Relaxed structures from a DFT study of a Si vacancy near the interface of pseudomorphic Si0.5Ge0.5 on Si(001)

They can include metastable forms and reference structures, such as a clean host or a free molecule. Learned potentials proposed many of the starting structures, and made any amorphous part.

A periodic cell (Ge60Si179), relaxed in r2SCAN:
239
Lattice="12.174 0 0 0 12.174 0 0 0 33.1968" pbc="T T T"
Ge 10.342 5.472 0.65
Ge 7.91 0.595 0.682
Si 11.6 1.812 0.655
Si 3.046 3.019 0.715
Si 6.673 4.268 0.654
Ge 1.828 6.677 0.701
Si 5.451 7.973 0.667
Ge 9.113 9.165 0.693
Ge 0.626 10.315 0.69
Si 4.265 11.571 0.715
Ge 6.065 6.113 2.034
Ge 0.026 0.023 2.106
Si 3.652 1.208 2.104
Ge 7.251 2.456 2.097
Ge 11.002 3.627 2.08
Si 2.412 4.819 2.096
Ge 9.781 7.316 2.118
Si 1.224 8.5 2.116
Si 4.888 9.764 2.09
Si 8.479 10.963 2.121
Si 1.863 0.617 3.511
Si 5.446 1.794 3.51
Ge 9.131 3.043 3.508
Si 0.625 4.261 3.51
Ge 4.227 5.476 3.49
Ge 7.891 6.731 3.514
Si 11.631 7.881 3.511
Ge 3.053 9.149 3.505
Si 6.679 10.364 3.506
Ge 10.317 11.559 3.504
Si 6.079 0 4.898
Ge 1.222 2.432 4.938
Ge 4.86 3.621 4.937
Si 0.021 6.067 4.883
Si 3.645 7.305 4.897
Si 7.283 8.563 4.892
Ge 10.99 9.702 4.904
Si 2.464 11.005 4.903
Ge 9.723 1.215 4.986
Ge 8.495 4.874 4.953
Si 7.849 0.619 6.327
Si 6.685 4.221 6.349
Ge 10.39 5.48 6.343
Ge 1.842 6.661 6.31
Ge 5.472 7.904 6.289
Ge 9.119 9.091 6.321
Ge 0.642 10.42 6.334
Si 4.264 11.599 6.278
Si 11.574 1.819 6.373
Si 3.035 3.058 6.362
Ge 3.655 1.218 7.746
Si 7.261 2.417 7.719
Si 10.988 3.63 7.728
Si 2.462 4.852 7.75
Ge 1.203 8.524 7.739
Ge 4.851 9.778 7.702
Ge 8.548 10.99 7.724
Si 0.006 0.041 7.785
Ge 6.083 6.052 7.754
Si 9.718 7.28 7.759
Ge 9.126 3.019 9.085
Si 7.922 6.693 9.13
Si 10.38 11.551 9.145
Si 1.819 0.623 9.165
Si 5.483 1.867 9.15
Ge 0.627 4.242 9.162
Si 4.245 5.444 9.155
Ge 11.526 7.903 9.184
Ge 3.034 9.153 9.183
Ge 6.699 10.369 9.154
Si 4.834 3.643 10.546
Ge 8.515 4.872 10.531
Si 2.403 11 10.543
Ge 6.108 0.065 10.581
Ge 9.738 1.186 10.558
Si 1.266 2.42 10.581
Si 0.035 6.078 10.572
Ge 3.66 7.264 10.589
Ge 7.311 8.498 10.571
Si 10.915 9.754 10.559
Ge 0.586 10.366 11.944
Si 7.935 0.623 12.016
Ge 11.605 1.808 11.981
Si 3.053 3.052 11.974
Ge 6.665 4.226 11.971
Ge 10.375 5.489 11.962
Si 1.822 6.638 11.981
Si 5.489 7.885 11.979
Si 9.124 9.183 11.966
Ge 4.216 11.607 11.96
Si 3.65 1.259 13.369
Si 7.336 2.426 13.391
Ge 10.967 3.652 13.432
Si 2.435 4.85 13.387
Ge 6.051 6.082 13.433
Ge 9.689 7.341 13.377
Ge 1.217 8.487 13.353
Ge 4.885 9.73 13.35
Si 8.559 10.982 13.365
Si 12.16 12.153 13.398
Ge 1.83 0.612 14.761
Ge 5.485 1.834 14.792
Si 9.104 3.064 14.799
Si 0.647 4.265 14.795
Si 4.207 5.462 14.828
Si 7.905 6.666 14.809
Ge 11.539 7.947 14.817
Ge 3.062 9.084 14.809
Ge 6.733 10.381 14.779
Si 10.356 11.558 14.768
Si 6.088 0.004 16.211
Ge 9.728 1.215 16.178
Ge 1.236 2.448 16.231
Si 4.868 3.671 16.2
Si 8.516 4.866 16.192
Ge 0.008 6.071 16.214
Si 3.639 7.27 16.234
Ge 7.313 8.5 16.209
Si 10.939 9.787 16.204
Ge 2.442 10.952 16.228
Si 7.894 0.595 17.587
Si 11.555 1.821 17.604
Si 3.104 3.035 17.615
Si 6.694 4.265 17.567
Si 10.321 5.464 17.589
Si 1.82 6.719 17.625
Si 5.455 7.905 17.595
Si 9.149 9.15 17.592
Si 0.572 10.357 17.595
Si 4.297 11.568 17.599
Si 7.305 2.43 18.942
Si 2.445 4.869 18.937
Si 6.086 6.086 18.944
Si 9.739 7.315 18.947
Si 3.719 1.2 18.994
Si 10.945 3.647 18.952
Si 1.157 8.549 18.99
Si 4.873 9.742 18.964
Si 8.516 10.958 18.964
Si 12.164 12.172 18.971
Si 1.843 0.613 20.297
Si 9.121 3.04 20.31
Si 0.609 4.282 20.283
Si 4.266 5.456 20.296
Si 7.915 6.702 20.302
Si 3.024 9.139 20.3
Si 6.707 10.338 20.345
Si 10.329 11.572 20.346
Si 5.567 1.774 20.393
Si 11.484 7.964 20.39
Si 1.252 2.466 21.63
Si 8.52 4.873 21.648
Si 3.616 7.28 21.63
Si 9.758 1.238 21.695
Si 4.896 3.638 21.664
Si 12.153 6.099 21.657
Si 7.279 8.5 21.693
Si 2.433 10.962 21.665
Si 10.79 9.79 21.823
Si 6.253 12.121 21.826
Si 11.611 1.881 22.982
Si 3.064 3.046 23.008
Si 6.715 4.249 23.01
Si 10.33 5.494 23.005
Si 1.805 6.697 23.008
Si 5.429 7.862 22.983
Si 0.574 10.374 23.019
Si 4.292 11.545 23.02
Si 8.18 0.517 23.286
Si 8.863 9.216 23.28
Si 12.155 0.053 24.346
Si 4.883 9.691 24.344
Si 3.665 1.21 24.355
Si 7.352 2.432 24.377
Si 10.957 3.678 24.366
Si 2.435 4.871 24.358
Si 6.085 6.065 24.368
Si 9.693 7.307 24.378
Si 1.201 8.535 24.355
Si 6.908 10.182 25.442
Si 10.13 11.732 25.443
Si 1.823 0.628 25.71
Si 5.513 1.794 25.7
Si 9.139 3.088 25.745
Si 0.606 4.29 25.72
Si 4.262 5.454 25.72
Si 7.906 6.649 25.746
Si 11.529 7.949 25.703
Si 3.043 9.118 25.708
Si 10.821 9.857 26.897
Si 6.218 12.059 26.892
Si 9.742 1.237 27.042
Si 7.3 8.502 27.038
Si 2.434 10.96 27.04
Si 1.224 2.456 27.068
Si 4.886 3.62 27.068
Si 8.521 4.867 27.116
Si 12.158 6.122 27.072
Si 3.641 7.29 27.065
Si 0.535 10.39 28.322
Si 4.335 11.531 28.322
Si 7.914 0.59 28.379
Si 11.575 1.831 28.413
Si 3.056 3.042 28.426
Si 6.691 4.241 28.446
Si 10.352 5.493 28.445
Si 1.814 6.706 28.428
Si 5.468 7.905 28.406
Si 9.119 9.152 28.382
Si 3.695 1.185 29.727
Si 1.173 8.566 29.727
Si 4.871 9.737 29.75
Si 0.007 0.003 29.762
Si 7.296 2.399 29.777
Si 10.959 3.65 29.784
Si 2.439 4.875 29.783
Si 6.079 6.084 29.779
Si 9.732 7.333 29.77
Si 8.518 10.962 29.769
Si 1.862 0.588 31.112
Si 5.467 1.816 31.144
Si 9.128 3.025 31.131
Si 0.623 4.248 31.141
Si 7.901 6.708 31.132
Si 11.558 7.931 31.124
Si 3.023 9.153 31.1
Si 6.684 10.35 31.126
Si 10.354 11.572 31.124
Si 4.256 5.487 31.154
Si 9.769 1.217 32.502
Si 1.253 2.419 32.496
Si 4.846 3.645 32.514
Si 8.486 4.855 32.474
Si 0.005 6.094 32.464
Si 3.65 7.335 32.485
Si 7.274 8.528 32.495
Si 10.954 9.752 32.485
Si 2.471 10.958 32.505
Si 6.057 12.16 32.501

A periodic cell (Ge60Si179), relaxed in r2SCAN:
239
Lattice="12.174 0 0 0 12.174 0 0 0 33.1968" pbc="T T T"
Ge 7.909 0.597 0.685
Si 11.589 1.817 0.664
Si 3.052 3.033 0.7
Si 6.678 4.269 0.658
Ge 10.338 5.472 0.655
Ge 1.823 6.664 0.684
Si 5.464 7.969 0.676
Ge 9.115 9.164 0.695
Ge 0.626 10.31 0.683
Si 4.267 11.576 0.709
Ge 6.074 6.112 2.042
Ge 0.025 0.02 2.101
Si 3.654 1.217 2.093
Ge 7.251 2.457 2.1
Ge 10.994 3.629 2.089
Si 2.413 4.819 2.092
Ge 9.782 7.317 2.121
Si 1.223 8.492 2.104
Si 4.89 9.767 2.086
Si 8.479 10.963 2.121
Si 1.865 0.619 3.501
Si 5.444 1.795 3.509
Ge 9.127 3.044 3.516
Si 0.626 4.26 3.509
Ge 4.226 5.478 3.488
Ge 7.896 6.731 3.521
Si 11.634 7.88 3.509
Ge 3.052 9.147 3.495
Si 6.679 10.365 3.505
Ge 10.319 11.558 3.502
Si 6.077 0.001 4.896
Ge 1.222 2.429 4.935
Ge 4.859 3.622 4.936
Si 0.023 6.066 4.882
Si 3.645 7.307 4.894
Si 7.283 8.565 4.893
Ge 10.992 9.701 4.901
Si 2.464 11.005 4.894
Ge 9.724 1.213 4.987
Ge 8.495 4.874 4.961
Si 7.848 0.618 6.326
Ge 10.393 5.479 6.345
Ge 1.843 6.663 6.31
Ge 5.47 7.905 6.288
Ge 9.12 9.092 6.32
Ge 0.645 10.421 6.33
Si 4.263 11.597 6.274
Si 11.575 1.818 6.372
Si 3.034 3.057 6.361
Si 6.682 4.221 6.351
Ge 3.653 1.215 7.745
Si 7.26 2.416 7.718
Si 10.99 3.628 7.726
Si 2.461 4.851 7.748
Ge 1.204 8.527 7.738
Ge 4.849 9.779 7.701
Ge 8.548 10.989 7.724
Si 0.007 0.04 7.784
Ge 6.08 6.053 7.753
Si 9.72 7.281 7.758
Si 5.481 1.865 9.149
Ge 9.127 3.017 9.081
Si 7.92 6.695 9.126
Si 10.38 11.549 9.144
Si 1.818 0.62 9.167
Ge 0.628 4.24 9.162
Si 4.243 5.445 9.155
Ge 11.528 7.904 9.184
Ge 3.035 9.155 9.185
Ge 6.698 10.369 9.152
Si 4.832 3.642 10.544
Ge 8.514 4.871 10.522
Ge 6.105 0.063 10.582
Ge 9.737 1.184 10.556
Si 1.264 2.417 10.581
Si 0.036 6.078 10.57
Ge 3.659 7.264 10.589
Ge 7.311 8.498 10.569
Si 10.916 9.754 10.56
Si 2.402 11 10.55
Si 7.934 0.621 12.015
Ge 11.603 1.804 11.98
Si 3.051 3.05 11.973
Ge 6.666 4.223 11.962
Ge 10.372 5.489 11.952
Si 1.822 6.637 11.981
Si 5.49 7.886 11.978
Si 9.124 9.182 11.965
Ge 0.585 10.361 11.952
Ge 4.216 11.609 11.968
Si 3.65 1.266 13.377
Si 7.332 2.426 13.387
Ge 10.957 3.653 13.421
Si 2.434 4.849 13.384
Ge 6.06 6.08 13.422
Ge 9.692 7.338 13.372
Ge 1.214 8.478 13.363
Ge 4.883 9.728 13.354
Si 8.558 10.98 13.364
Si 12.16 12.152 13.402
Ge 1.828 0.615 14.766
Ge 5.489 1.843 14.8
Si 9.097 3.063 14.793
Si 0.632 4.271 14.781
Si 4.22 5.454 14.813
Si 7.91 6.664 14.804
Ge 11.534 7.934 14.827
Ge 3.061 9.079 14.814
Ge 6.734 10.381 14.781
Si 10.354 11.555 14.77
Si 6.087 0.006 16.211
Ge 9.718 1.216 16.173
Ge 1.215 2.464 16.216
Si 4.88 3.686 16.213
Si 8.514 4.864 16.189
Ge 12.167 6.051 16.23
Si 3.658 7.251 16.219
Ge 7.321 8.496 16.204
Si 10.938 9.782 16.204
Ge 2.441 10.95 16.23
Si 7.889 0.599 17.589
Si 11.54 1.829 17.597
Si 3.083 3.056 17.587
Si 6.709 4.291 17.592
Si 10.301 5.432 17.616
Si 1.84 6.694 17.598
Si 5.468 7.894 17.587
Si 9.152 9.142 17.595
Si 0.569 10.356 17.595
Si 4.299 11.566 17.6
Si 3.663 1.219 18.944
Si 7.297 2.436 18.947
Si 2.444 4.867 18.95
Si 1.211 8.526 18.939
Si 12.135 0.009 18.958
Si 10.907 3.605 19.001
Si 6.121 6.122 18.99
Si 9.746 7.304 18.951
Si 4.897 9.727 18.95
Si 8.515 10.956 18.959
Si 1.81 0.617 20.274
Si 5.479 1.835 20.316
Si 0.601 4.247 20.292
Si 4.271 5.487 20.305
Si 11.57 7.898 20.31
Si 3.053 9.131 20.277
Si 6.712 10.344 20.345
Si 10.32 11.561 20.348
Si 9.081 2.961 20.397
Si 7.951 6.77 20.384
Si 2.43 10.961 21.606
Si 6.07 0 21.685
Si 1.182 2.42 21.652
Si 4.854 3.657 21.662
Si 8.519 4.87 21.671
Si 0.019 6.077 21.655
Si 3.683 7.323 21.652
Si 10.968 9.73 21.681
Si 9.614 1.083 21.835
Si 7.418 8.643 21.823
Si 11.527 1.79 23.02
Si 3.015 3.042 23.003
Si 6.681 4.265 23.012
Si 10.364 5.473 23.006
Si 1.852 6.699 23.003
Si 5.511 7.949 23.019
Si 0.647 10.339 22.974
Si 4.212 11.578 22.974
Si 7.745 0.384 23.297
Si 9.286 9.334 23.277
Si 4.876 9.791 24.338
Si 12.164 12.127 24.343
Si 3.623 1.22 24.355
Si 7.254 2.422 24.374
Si 10.946 3.638 24.367
Si 2.434 4.871 24.364
Si 6.096 6.104 24.368
Si 9.791 7.313 24.37
Si 1.243 8.524 24.353
Si 6.79 10.624 25.43
Si 10.258 11.309 25.454
Si 1.805 0.595 25.714
Si 5.423 1.877 25.735
Si 9.107 3.012 25.703
Si 0.608 4.245 25.714
Si 4.26 5.5 25.714
Si 7.939 6.728 25.701
Si 11.618 7.869 25.737
Si 3.063 9.152 25.711
Si 9.69 1.058 26.905
Si 7.358 8.692 26.889
Si 6.069 0.029 27.025
Si 10.972 9.716 27.034
Si 1.202 2.417 27.065
Si 4.84 3.688 27.09
Si 8.522 4.869 27.06
Si 0.031 6.057 27.092
Si 3.666 7.331 27.061
Si 2.435 10.961 27.067
Si 11.513 1.75 28.338
Si 5.536 7.994 28.323
Si 7.906 0.598 28.379
Si 3.022 3.049 28.436
Si 6.696 4.271 28.424
Si 10.348 5.467 28.423
Si 1.85 6.702 28.438
Si 9.128 9.147 28.381
Si 0.611 10.353 28.41
Si 4.263 11.569 28.408
Si 10.938 3.6 29.736
Si 6.103 6.14 29.728
Si 3.654 1.22 29.775
Si 7.309 2.426 29.764
Si 2.44 4.876 29.796
Si 9.72 7.31 29.756
Si 1.215 8.532 29.777
Si 4.881 9.745 29.754
Si 8.518 10.963 29.763
Si -0.001 12.171 29.768
Si 1.832 0.605 31.14
Si 5.477 1.828 31.137
Si 9.129 3.029 31.132
Si 0.6 4.231 31.114
Si 4.282 5.507 31.126
Si 7.902 6.706 31.132
Si 11.549 7.921 31.116
Si 3.056 9.136 31.127
Si 6.692 10.354 31.129
Si 10.348 11.57 31.126
Si 12.162 6.078 32.449
Si 9.765 1.218 32.502
Si 1.235 2.433 32.509
Si 4.864 3.662 32.499
Si 8.486 4.856 32.477
Si 3.67 7.323 32.499
Si 7.279 8.528 32.495
Si 10.951 9.745 32.48
Si 2.473 10.959 32.503
Si 6.061 12.168 32.497

A periodic cell (Ge60Si179), relaxed in r2SCAN:
239
Lattice="12.174 0 0 0 12.174 0 0 0 33.1968" pbc="T T T"
Ge 7.908 0.59 0.694
Si 11.591 1.814 0.68
Si 3.045 3.017 0.742
Si 6.674 4.258 0.677
Ge 10.347 5.465 0.671
Ge 1.834 6.663 0.723
Si 5.467 7.955 0.696
Ge 9.117 9.156 0.704
Ge 0.626 10.308 0.708
Si 4.268 11.567 0.733
Ge 0.023 0.017 2.117
Si 3.653 1.201 2.12
Ge 7.251 2.446 2.112
Ge 10.997 3.623 2.103
Si 2.416 4.812 2.12
Ge 6.078 6.101 2.059
Ge 9.787 7.311 2.131
Si 1.229 8.492 2.127
Si 4.893 9.756 2.1
Si 8.48 10.955 2.127
Si 1.862 0.608 3.518
Si 5.446 1.786 3.521
Ge 9.127 3.036 3.523
Si 0.626 4.253 3.524
Ge 4.232 5.471 3.504
Ge 7.902 6.723 3.528
Si 11.635 7.875 3.519
Ge 3.057 9.143 3.511
Si 6.683 10.356 3.512
Ge 10.316 11.552 3.51
Ge 1.223 2.422 4.944
Ge 4.864 3.614 4.944
Si 0.023 6.061 4.89
Si 3.648 7.3 4.902
Si 7.287 8.557 4.896
Ge 10.992 9.696 4.906
Si 2.466 10.997 4.906
Si 6.081 12.165 4.901
Ge 9.724 1.206 4.991
Ge 8.498 4.867 4.964
Si 7.85 0.61 6.327
Ge 10.394 5.473 6.346
Ge 1.844 6.656 6.31
Ge 5.475 7.898 6.288
Ge 9.122 9.085 6.321
Ge 0.644 10.413 6.332
Si 4.266 11.59 6.277
Si 11.575 1.81 6.372
Si 3.037 3.05 6.362
Si 6.687 4.214 6.352
Ge 3.658 1.21 7.74
Si 7.264 2.409 7.714
Si 10.991 3.621 7.722
Si 2.464 4.845 7.743
Ge 6.085 6.047 7.749
Ge 1.204 8.519 7.733
Ge 4.853 9.771 7.697
Ge 8.55 10.982 7.721
Si 0.007 0.033 7.78
Si 9.721 7.275 7.755
Si 5.485 1.857 9.14
Ge 9.13 3.01 9.075
Si 4.247 5.438 9.144
Si 7.923 6.688 9.119
Ge 6.7 10.361 9.145
Si 10.381 11.543 9.136
Si 1.821 0.614 9.154
Ge 0.629 4.235 9.15
Ge 11.529 7.899 9.176
Ge 3.036 9.147 9.173
Ge 9.738 1.177 10.545
Si 4.837 3.635 10.526
Ge 8.518 4.865 10.512
Si 10.918 9.749 10.548
Si 2.405 10.993 10.53
Ge 6.107 0.054 10.568
Si 1.266 2.412 10.562
Si 0.039 6.073 10.555
Ge 3.663 7.258 10.573
Ge 7.316 8.491 10.559
Si 3.054 3.043 11.945
Ge 6.669 4.215 11.945
Ge 10.377 5.487 11.935
Ge 0.589 10.361 11.929
Ge 4.216 11.598 11.945
Si 7.934 0.612 11.998
Ge 11.607 1.8 11.96
Si 1.826 6.631 11.959
Si 5.493 7.877 11.96
Si 9.127 9.177 11.952
Si 3.646 1.257 13.343
Ge 1.221 8.479 13.329
Ge 4.888 9.721 13.329
Si 8.561 10.976 13.348
Si 7.33 2.416 13.364
Ge 10.966 3.649 13.396
Si 2.442 4.838 13.353
Ge 6.058 6.07 13.402
Ge 9.695 7.333 13.355
Si 12.164 12.15 13.379
Ge 1.832 0.614 14.739
Si 0.649 4.258 14.749
Si 10.361 11.553 14.745
Ge 5.474 1.836 14.764
Si 9.103 3.057 14.753
Si 4.217 5.442 14.789
Si 7.908 6.658 14.777
Ge 11.548 7.934 14.791
Ge 3.065 9.071 14.782
Ge 6.732 10.379 14.758
Ge 9.733 1.223 16.138
Si 8.513 4.848 16.145
Si 6.077 0.011 16.177
Ge 1.226 2.458 16.198
Si 4.863 3.667 16.183
Ge 0.023 6.05 16.175
Si 3.649 7.243 16.186
Ge 7.314 8.491 16.174
Si 10.95 9.777 16.17
Ge 2.454 10.946 16.19
Si 7.885 0.629 17.527
Si 6.698 4.269 17.535
Si 10.332 5.418 17.521
Si 9.157 9.135 17.547
Si 11.554 1.82 17.573
Si 3.079 3.05 17.591
Si 1.845 6.685 17.582
Si 5.452 7.889 17.551
Si 0.591 10.345 17.555
Si 4.295 11.568 17.575
Si 3.666 1.205 18.947
Si 7.301 2.446 18.916
Si 10.944 3.634 18.938
Si 6.096 6.09 18.915
Si 9.765 7.261 18.851
Si 1.214 8.524 18.916
Si 4.873 9.719 18.917
Si 8.504 10.983 18.861
Si 12.167 12.159 18.919
Si 2.446 4.872 18.957
Si 7.952 6.71 20.244
Si 11.538 7.908 20.25
Si 1.808 0.597 20.288
Si 5.499 1.807 20.305
Si 9.12 3.035 20.309
Si 0.594 4.272 20.299
Si 4.293 5.479 20.302
Si 3.042 9.13 20.285
Si 6.731 10.322 20.252
Si 10.312 11.545 20.253
Si 9.709 1.172 21.649
Si 1.199 2.433 21.646
Si 8.546 4.904 21.644
Si 3.772 7.343 21.649
Si 7.666 8.621 21.589
Si 10.604 9.62 21.579
Si 2.32 10.913 21.649
Si 6.085 12.112 21.643
Si 4.893 3.641 21.656
Si 0.011 6.131 21.65
Si 7.964 0.364 23.034
Si 11.519 1.872 23.001
Si 3.043 3.038 22.997
Si 6.745 4.205 23.006
Si 10.297 5.704 23.03
Si 1.881 6.735 22.989
Si 5.715 7.957 22.958
Si 0.375 10.292 22.954
Si 4.212 11.516 22.986
Si 12.12 0 24.342
Si 3.648 1.193 24.342
Si 7.349 2.309 24.342
Si 10.916 3.764 24.342
Si 2.441 4.882 24.345
Si 6.14 6.075 24.346
Si 1.177 8.543 24.342
Si 4.911 9.708 24.341
Si 9.624 7.649 24.409
Si 8.637 10.593 24.41
Si 1.808 0.59 25.687
Si 5.489 1.797 25.697
Si 9.133 3.034 25.706
Si 0.6 4.28 25.7
Si 4.28 5.485 25.691
Si 7.921 6.718 25.746
Si 11.546 7.942 25.741
Si 3.044 9.125 25.678
Si 6.714 10.306 25.741
Si 10.342 11.527 25.745
Si 1.209 2.432 27.045
Si 4.883 3.644 27.046
Si 9.737 1.21 27.078
Si 8.527 4.859 27.077
Si 12.158 6.088 27.079
Si 3.64 7.3 27.056
Si 7.271 8.499 27.133
Si 10.989 9.748 27.136
Si 2.446 10.95 27.054
Si 6.103 12.162 27.073
Si 7.913 0.607 28.442
Si 11.576 1.816 28.428
Si 3.047 3.039 28.404
Si 6.693 4.253 28.431
Si 10.345 5.464 28.445
Si 1.821 6.696 28.429
Si 4.267 11.557 28.423
Si 5.441 7.894 28.459
Si 9.127 9.125 28.455
Si 0.648 10.353 28.46
Si 0.026 0.006 29.805
Si 3.653 1.217 29.779
Si 7.299 2.428 29.803
Si 10.963 3.637 29.799
Si 2.44 4.861 29.781
Si 6.069 6.066 29.803
Si 9.73 7.292 29.806
Si 1.232 8.519 29.808
Si 4.857 9.733 29.798
Si 8.522 10.958 29.808
Si 11.565 7.909 31.148
Si 10.363 11.569 31.15
Si 1.849 0.608 31.172
Si 5.464 1.823 31.161
Si 9.133 3.03 31.156
Si 0.625 4.245 31.151
Si 4.252 5.463 31.172
Si 7.894 6.686 31.159
Si 3.051 9.127 31.175
Si 6.683 10.344 31.154
Si 9.768 1.214 32.52
Si 1.242 2.432 32.536
Si 4.844 3.636 32.542
Si 8.488 4.847 32.506
Si 0.011 6.081 32.486
Si 3.672 7.306 32.528
Si 7.278 8.516 32.514
Si 10.959 9.74 32.499
Si 2.471 10.956 32.535
Si 6.055 12.16 32.514
